compound  functional  remark  result  measured
film of Cu(111) on Si2N2O(110) (sinoite type)  r2SCAN+rVV10  this method failed its lab check  interfacial work of separation 1.64 J/m²; work of adhesion (capped at twice the metal surface energy) 1.64 J/m²; θ_c 97 degrees  -
trigonal Cs2PtC2(11-20)/cubic BeS(110) interface  r2SCAN+rVV10 with HSE06 band edges  -  VBM of Cs2PtC2 relative to BeS 2.47 eV; CBM of Cs2PtC2 relative to BeS -0.09 eV  -
largely disordered AgNi on amorphous ZrO2 with 7 O/nm² between them  DFT-r2SCAN  a learned potential made the glass; this method failed its lab check  effective metal work function 5.788 eV  -
ScAg4 on ZnO(0001)  r2SCAN with HSE06 band edges  this method failed its lab check  Φ_Bn -0.70 eV; Φ_Bp 3.20 eV  -
Li–GaN(0001) interface  r2SCAN with HSE06 band edges  this method failed its lab check  Φ_Bn -0.25 eV; Φ_Bp 3.41 eV  -
P4/nmm ZrSiS(001) on P42/mnm GeO2(100)  r2SCAN+rVV10  -  shortest interatomic distance across the interface 2.97 Å; dipole potential step across the interface -0.94 eV  -
LaIr2–Si(110) interface  r2SCAN with HSE06 band edges  this method failed its lab check  Φ_Bn 0.46 eV; Φ_Bp 0.66 eV  -
crystalline Zr3WN4 on amorphous ZrO2 with 2 O/nm² between them  r2SCAN with HSE06 band edges  a learned potential made the glass; doubtful  Φ_Bp 4.021 eV  -
solid solution of tungsten in ruthenium  DFT-r2SCAN  -  rate of change of γ_SF with solute content -5.800 mJ/m² per at.%; stacking fault energy (SFE) of the pure host 702.062 mJ/m²; volume change per dissolved impurity atom 2.283 Å3  -
Sn3Pt on amorphous Al2O3  r2SCAN with HSE06 band edges  a learned potential made the glass; doubtful  Φ_Bp 4.068 eV  -
film of tetragonal AgAlSe2(101) on rhombohedral InGaZnO4(11-20)  r2SCAN+rVV10  -  interfacial work of separation 1.27 J/m²; shortest interatomic distance across the interface 1.69 Å; dipole potential step across the interface 1.07 eV  -
Ru3Re in contact with amorphous Al2O3  DFT-r2SCAN  a learned potential made the glass  vacuum work function of the separated metal slab 4.426 eV; unrelaxed work of separation 1.568 J/m²  -
crystalline TaZrC2 in contact with amorphous Al2O3  DFT-r2SCAN  a learned potential made the glass  vacuum work function of the separated metal slab 3.259 eV; unrelaxed work of separation 1.626 J/m²  -
P-3m1 Ag2BaS2(0001) on R-3m TlSbTe2(0001)  r2SCAN+rVV10 with HSE06 band edges  -  VBM of Ag2BaS2 relative to TlSbTe2 -1.22 eV  -
film of hexagonal Cr2AlC(0001) on monoclinic ZnSiO3(100)  r2SCAN+rVV10  -  shortest interatomic distance across the interface 2.01 Å; dipole potential step across the interface 1.39 eV  -
film of tetragonal MoO2(100) on tetragonal Ba4As2O(101)  r2SCAN+rVV10  -  shortest interatomic distance across the interface 2.60 Å; dipole potential step across the interface 3.76 eV  -
tetragonal Cs2HgO2(001)/hexagonal CdSe(10-10) interface  r2SCAN+rVV10 with HSE06 band edges  -  VBM of Cs2HgO2 relative to CdSe 0.80 eV; CBM of Cs2HgO2 relative to CdSe 2.75 eV  -
Hf2Ni–AlGaSb2(110) interface  DFT-r2SCAN  -  γ_int 0.11 J/m²  -
F-43m InP(110) on F-43m InAs(110), fit 2  r2SCAN+rVV10  this method missed its lab check  VBM of InP relative to InAs -0.38 eV; CBM of InP relative to InAs 0.64 eV  the interface of InP with InAs: conduction band offset 0.5 eV (InP's edge is the higher)
film of zircon-type ZrSiO4(110) on cubic Fe(110)  r2SCAN+rVV10  this method missed its lab check  normal component of the film's electronic dielectric tensor 3.83  -
P4/nmm LaOCl(001) on Fm-3m Al(100)  r2SCAN+rVV10  an idealized interface; this method failed its lab check  inverse interface capacitance with both electronic and lattice screening 2.1 m²/F; static EOT adder with relaxed ions 0.7 Å  -
LaGe on F-terminated diamond(001)  DFT-r2SCAN  -  γ_int -3.17 J/m²  -
film of cubic TiC(100) on hexagonal GaN(10-10)  r2SCAN+rVV10  this method failed a lab check: work of separation  interfacial work of separation 1.55 J/m²  -
Ag(111) on Cu2O(111) (cuprite structure)  r2SCAN+rVV10 with HSE06 band edges  -  Φ_Bn 0.95 eV  -